First-principles data

[SevenNet-l3i5 (machine-learned potential)] HfYB4 (space group Pmmm) (remark: without LO-TO splitting): highest-frequency Γ mode without LO–TO splitting = 822 cm-1
[PET-OMAD-S (machine-learned potential)] La2AsTe (space group P4/mmm): shear modulus (VRH average) = 17.22 GPa, Hill-averaged Young's modulus = 47.57 GPa, C11 = 93.41 GPa, C12 = 84.87 GPa, C13 = 21.08 GPa, C33 = 158.1 GPa